Simulation summary

formula & space group & method & calculated band gap with spin-orbit coupling [eV] \\
\hline
Ag6Sb2Sr & P4/mmm & r2SCAN & 0.00 \\
FrYbMnSe3 & Cmcm & r2SCAN+rVV10 & 0.00 \\